Calculated properties

We ran r2SCAN+D3(BJ)-ATM on ZrVCuAgGa4 (No. 25) (remark: doubtful: it includes the strain energy of another functional's geometry) and found that its mixing energy relative to ZrVCu2Ga4 and ZrVAg2Ga4 in the P4mm structure is 33.52 meV atom⁻¹. When Zr2V2Cu3AgGa8 (No. 42) is calculated with r2SCAN+D3(BJ)-ATM (remark: doubtful: it includes the strain energy of another functional's geometry), the mixing energy relative to ZrVCu2Ga4 and ZrVAg2Ga4 in the P4mm structure is 24.50 meV atom⁻¹.